Computed values

r2SCAN meta-GGA gives ordered Sn1.25Ge0.75O3 in R-3, rhombohedral a shear modulus of 24 GPa and a Young's modulus of 59 GPa.